Computed values

- Ba2Ti5O9 [P4/mmm]: r2SCAN theoretical band gap 0.00 eV
- monoclinic BaSbTe4Zn [P21/c, No. 14]: r2SCAN magnetic moment per atom 0.00 Bohr magnetons per atom
- orthorhombic CaCo2Cu2Mg [Imm2, No. 44], double counting: fixed, bands: pbesol, kelvin: 600: PBEsol+DMFT at 600 K with a fixed double counting percentage of magnetic-ion-derived states at the poorer edge of the DMFT gap Eg, reported as 0 if Eg is zero or set by a wide band 0.00 %
- tetragonal O5V2 [P4/n, No. 85], element: Li: r2SCAN Li intercalation capacity 72 mAh/g